DFT results

Task: estimate the r2SCAN+D3(BJ) result for F (Pbca) (remark: doubtful: it relaxed to a cell whose proportions differ from the given one's by over 8%).
Answer: hole mass (harmonic mean over directions) 8.530 m_e

Q: What does LAK give for Cs2PdSe2 (Immm, no. 71)?
A: The hole mass (harmonic mean over directions) is 1.264 m_e.

Task: estimate the PBEsol result for Ca2HgO3 (P-3m1) (remark: doubtful).
Answer: hole mass (harmonic mean over directions) 0.761 m_e

Q: What does mTASK give for LuF3 (lutetium fluoride) (Pmmn, no. 59) (remark: doubtful)?
A: The hole mass (harmonic mean over directions) is 1.997 m_e.

Task: estimate the PBEsol result for AgCd2AlS4 (Aem2, no. 39) (remark: doubtful).
Answer: hole mass (harmonic mean over directions) 0.781 m_e

Q: What does PBEsol give for Hf2FePtSb2 (I-42d, no. 122) (ε_biax = -1.2% in the (001) plane)?
A: The hole mass (harmonic mean over directions) is 1.224 m_e, the energy relative to the unstrained cell is 5.081 meV/atom and the mean in-plane stress, positive in tension is -3.527 GPa.

Q: What does GLLB-SC give for Al2Ge2O7 (C2/m, no. 12) (under 9 GPa) (remark: doubtful)?
A: The hole mass (harmonic mean over directions) is 2.007 m_e.

Q: What does PBEsol give for MgZnGa2Al2O8 (Imm2) (-1% biaxial strain in the (001) plane) (remark: doubtful)?
A: The hole mass (harmonic mean over directions) is 1.980 m_e.

Q: What does PBEsol give for half-Heusler TiPtGe (strained +3.6% in shear between [001] and [110])?
A: The hole mass (harmonic mean over directions) is 0.643 m_e, the energy relative to the unstrained cell is 5.974 meV/atom and the shear stress is 3.063 GPa.

Q: What does LAK give for SrMoS4 (I41/amd, no. 141)?
A: The hole mass (harmonic mean over directions) is 2.224 m_e.

Q: What does LDA give for C28H14S2 (P-1, no. 2)?
A: The hole mass (harmonic mean over directions) is 2.336 m_e.

Task: estimate the GLLB-SC result for Mg3Cd3S4Se2 (P3m1, no. 156) (ε_biax = -1.5% in the (0001) plane).
Answer: hole mass (harmonic mean over directions) 0.543 m_e